Calculated properties

DFT-HSE06 run on PbZnO₂ (space group Pnma), 8 GPa finished: mass density = 9.151 g/cc, average nearest-neighbor distance = 2.019 Å, mean distance d_avg of the 7 nearest atoms from the Pb site = 2.743 Å
DFT-r2SCAN run on Cs₃La₂ScS₆ (space group Cm) finished: mass density = 4.135 g/cc, average nearest-neighbor distance = 2.902 Å, cell length a = 7.228 Å, lattice parameter b = 12.51 Å, c-axis length = 8.468 Å, angle between the a and c axes of the conventional cell = 106.6 °
DFT-r2SCAN run on Ti₂WPd₃Ge₃ (space group Amm2) finished: mass density = 9.796 g/cc, average nearest-neighbor distance = 2.537 Å, cell length a = 3.769 Å, lattice parameter b = 11.20 Å, c-axis length = 6.558 Å, mean distance d_avg of the 11 nearest atoms from the W site = 2.851 Å
DFT-r2SCAN run on TaW₃Ru₂ (space group Cmm2) finished: mass density = 16.68 g/cc, average nearest-neighbor distance = 2.661 Å, cell length a = 3.275 Å, lattice parameter b = 4.378 Å, c-axis length = 12.98 Å, d_avg (Ru site to first-shell neighbours) = 2.794 Å
DFT-r2SCAN run on Sr4Sn2Si3Ge (space group Cm) finished: mass density = 4.513 g/cc, average nearest-neighbor distance = 2.837 Å, cell length a = 7.858 Å, lattice parameter b = 9.369 Å, c-axis length = 7.695 Å, angle between the a and c axes of the conventional cell = 104.7 °
DFT-HSE06 run on KHg2GaSe4 (space group I-4) finished: mass density = 5.610 g/cc, average nearest-neighbor distance = 2.582 Å, cell length a = 6.154 Å, c-axis length = 12.91 Å, mean separation ⟨d⟩ between mercury and its 4 closest neighbors = 2.712 Å
DFT-r2SCAN run on ZrAuZn2 (space group P4/mmm) finished: mass density = 10.08 g/cc, average nearest-neighbor distance = 2.879 Å, cell length a = 4.071 Å, c-axis length = 4.163 Å, mean distance d_avg of the 12 nearest atoms from the Zn site = 2.901 Å
DFT-r2SCAN run on Al₄PAsSb₂ (space group Cm) finished: mass density = 3.736 g/cc, average nearest-neighbor distance = 2.476 Å, cell length a = 13.82 Å, lattice parameter b = 4.152 Å, c-axis length = 7.191 Å, angle between the a and c axes of the conventional cell = 99.99 °
DFT-HSE06 run on Cd₂Mg₃S₃Se₂ (space group R3m) finished: mass density = 3.642 g/cc, average nearest-neighbor distance = 2.514 Å, cell length a = 4.145 Å, c-axis length = 50.72 Å, mean distance d_avg of the 4 nearest atoms from the Mg site = 2.506 Å
DFT-r2SCAN run on CuAuIn4 (space group P4/mmm) finished: mass density = 8.961 g/cc, average nearest-neighbor distance = 2.760 Å, cell length a = 4.546 Å, c-axis length = 6.455 Å, mean distance d_avg of the 8 nearest atoms from the Cu site = 2.746 Å
DFT-r2SCAN run on NiCuAs₂ (space group P3̄m1) finished: mass density = 7.518 g/cc, average nearest-neighbor distance = 2.435 Å, cell length a = 3.730 Å, c-axis length = 4.989 Å, mean distance d_avg of the 6 nearest atoms from the As site = 2.492 Å
DFT-r2SCAN run on CaCuGe (space group P4/nmm) finished: mass density = 4.905 g/cc, average nearest-neighbor distance = 2.671 Å, cell length a = 4.203 Å, c-axis length = 6.755 Å, mean distance d_avg of the 12 nearest atoms from the Cu site = 2.827 Å